Q: What does r²SCAN+DMFT at 900 K with a fixed double counting, paramagnetic, with an assumed rate for phonons give for Mn8FeGe7N16 (P-4) (double counting: fixed, bands: r2scan, kelvin: 900)?
A: The DMFT resistivity in the paramagnetic state at 900 K is 4159 μΩ·cm and the S(900 K) from paramagnetic DMFT is -4 μV K⁻¹.